DFT results

DFT-PBEsol predicts that Cd on the Cu site in monoclinic Cu2SnTe3 in Cm, monoclinic (1 in 10) has a substitution energy of -0.1 eV.

hybrid DFT (HSE06) predicts that Ge on the Al site in triclinic Ag2AlTeSe4 in P1, triclinic (1 in 4) has a substitution energy of 1.1 eV.

PET-OMat-S (machine-learned potential) predicts that B on the C site (next to 2 Ti and 4 Zr) in tetragonal ZrTi2C3 in I4/mmm, tetragonal (1 in 15) has a substitution energy of 1.3 eV.

DFT (r2SCAN) predicts that Zr on the Sr site (next to 3 Mg and 9 Sr) in rhombohedral Sr5Mg in R32, rhombohedral (1 in 20) has a substitution energy of 2.3 eV.

DFT (r2SCAN) gives Zr on the Nb site in trigonal niobium monosulfide (NbS) in P3m1, trigonal (1 in 18) a substitution energy of -1.4 eV.

r2SCAN+D3(BJ)-ATM gives Al substituting for Zn in Zn2SiO5 in Cm (1 in 8) a substitution energy of -4.0 eV.

hybrid DFT (HSE06) gives S substituting for Se in Bi2O2Se in I4/mmm (1 in 5) a substitution energy of 0.1 eV.

DFT (r2SCAN) predicts that Rh on the Ni site in spinel nickel germanate (1 in 8) has a substitution energy of 2.6 eV.

DFT-PBEsol gives Sb on the Pt site in cubic platinum pernitride (PtN2) in Pa-3, cubic (1 in 16) a substitution energy of 2.4 eV.

PET-OMat-S (machine-learned potential) predicts that Ge on the Al site (next to 8 Al and 4 W) in tetragonal Ti2WAgAl8 in P4mm, tetragonal (1 in 16) has a substitution energy of 0.8 eV.

r2SCAN+rVV10 predicts that S on the O site (5-fold site) in monoclinic Sr2CrNbO6 in C2/m, monoclinic (1 in 18) (remark: not the ground state; doubtful: it includes the strain energy of another functional's geometry) has a substitution energy of 4.3 eV.

hybrid DFT (HSE06) gives I on the Se site (next to 4 Hg) in trigonal Hg2ZnSe3 in P3m1, trigonal (1 in 12) (remark: doubtful: it includes the strain energy of another functional's geometry) a substitution energy of 0.8 eV.

r2SCAN+rVV10 predicts that Te on the Br site (site 2 of 2) in monoclinic CaH2PbO2Br2 in Cm, monoclinic (1 in 8) has a substitution energy of 3.2 eV.

DFT (LDA) gives Co on the Ni site in cubic InNiSn in F-43m, cubic (1 in 8) (remark: doubtful: it includes the strain energy of another functional's geometry) a substitution energy of 0.4 eV.

DFT-PBEsol predicts that Mo substituting for Sn (3-fold site) in Sn3O4 in P21/c (1 in 12) (remark: doubtful: it includes the strain energy of another functional's geometry) has a substitution energy of 3.4 eV.

DFT-PBEsol gives Bi on the Hg site in tetragonal K2HgSnSe4 in I-42m, tetragonal (1 in 4) a substitution energy of 0.7 eV.

hybrid DFT (HSE06) gives Ag on the Pd site in orthorhombic BaPdZn2 in Cmcm, orthorhombic (1 in 8) a substitution energy of 1.3 eV.

DFT-PBEsol gives Au on the Al site in fluorite-type platinum dialuminide in Fm-3m, cubic (1 in 16) (remark: doubtful) a substitution energy of 1.4 eV.

DFT (r2SCAN) gives Sr on the Ba site (7-fold site) in triclinic Ba3Zn3Ga in P-1, triclinic (1 in 12) a substitution energy of 0.0 eV.

hybrid DFT (HSE06) gives Al on the Pt site in orthorhombic Y5Pt2Ag in Fmmm, orthorhombic (1 in 8) a substitution energy of 2.3 eV.

DFT (LDA) gives Sn substituting for In in InAl3N2P2 in Pm (1 in 4) (remark: doubtful: it includes the strain energy of another functional's geometry) a substitution energy of 0.9 eV.

DFT-PBEsol predicts that Ag on the Mo site in cubic ordered TaW0.5Mo0.5 in F-43m, cubic (1 in 8) (remark: doubtful) has a substitution energy of 2.1 eV.

DFT-PBEsol gives Ru on the Co site in orthorhombic CoNiSi4 in Pmmn, orthorhombic (1 in 4) a substitution energy of 0.8 eV.

r2SCAN+rVV10 predicts that Y on the Hf site in monoclinic Hf2ZrTiSe8 in P2/m, monoclinic (1 in 6) (remark: doubtful: it includes the strain energy of another functional's geometry) has a substitution energy of -0.2 eV.